Computed values

[r2SCAN] TiNbMoGa (P4mm): ε_2^inter(0.5 eV) = 43, ε_2^inter(0.75 eV) = 46, ε_2^inter(1 eV) = 45, ε_2^inter(1.25 eV) = 40, ε_2^inter(1.5 eV) = 34, ε_2^inter(2 eV) = 32
[r2SCAN] Tm2In (P63/mmc): ε_2^inter(3 eV) = 10, ε_2^inter(5 eV) = 7.9
[r2SCAN] SrAg2Al2 (P4/nmm): ε_2^inter(3 eV) = 4.4, ε_2^inter(5 eV) = 4.2
[r2SCAN] BaLaGa4 (Immm): ε_2^inter(0.5 eV) = 37, ε_2^inter(0.75 eV) = 35, ε_2^inter(1 eV) = 23, ε_2^inter(1.25 eV) = 22, ε_2^inter(1.5 eV) = 19, ε_2^inter(2 eV) = 12
[r2SCAN] orthorhombic URe2: ε_2^inter(0.5 eV) = 125, ε_2^inter(0.75 eV) = 94, ε_2^inter(1 eV) = 72, ε_2^inter(1.25 eV) = 58, ε_2^inter(1.5 eV) = 47, ε_2^inter(2 eV) = 37
[r2SCAN] CaYAl (P6_3/mmc, hexagonal): ε_2^inter(3 eV) = 11, ε_2^inter(5 eV) = 5.1
[r2SCAN] NbRhZn (P6_3/mmc, hexagonal): ε_2^inter(3 eV) = 21, ε_2^inter(5 eV) = 12
[r2SCAN] Pd2Pt5Sn (Pbam, orthorhombic): ε_2^inter(0.5 eV) = 140, ε_2^inter(0.75 eV) = 99, ε_2^inter(1 eV) = 59, ε_2^inter(1.25 eV) = 42, ε_2^inter(1.5 eV) = 33, ε_2^inter(2 eV) = 22
[r²SCAN+rVV10] SrAgTe2Se4 (I-42m, tetragonal): ε_2^inter(0.5 eV) = 130, ε_2^inter(0.75 eV) = 50, ε_2^inter(1 eV) = 26, ε_2^inter(1.25 eV) = 18, ε_2^inter(1.5 eV) = 11, ε_2^inter(2 eV) = 10
[r2SCAN] CuZn (C2/m, monoclinic): ε_2^inter(3 eV) = 11, ε_2^inter(5 eV) = 5.5
[r2SCAN] Ni4B3 (C2/c, monoclinic): ε_2^inter(0.5 eV) = 70, ε_2^inter(0.75 eV) = 46, ε_2^inter(1 eV) = 33, ε_2^inter(1.25 eV) = 24, ε_2^inter(1.5 eV) = 23, ε_2^inter(2 eV) = 22
[r2SCAN] YGa2 (I41/amd): ε_2^inter(0.5 eV) = 25, ε_2^inter(0.75 eV) = 16, ε_2^inter(1 eV) = 14, ε_2^inter(1.25 eV) = 13, ε_2^inter(1.5 eV) = 11, ε_2^inter(2 eV) = 13